Computed values

ωB97M(2)//PBE0-D3(BJ) gives the gas-phase reaction SnCl3(OiPr) → SnHCl3 + Me2CO (remark: not checked against measurements) a ΔH^‡(298 K), single step of 190.2 kJ mol⁻¹.